Computed values

| compound | symmetry | functional | total magnetic moment per atom [μ_B/atom] |
|---|---|---|---|
| Hg3GeP2Se2 | P-4m2 | r²SCAN | 0.00 |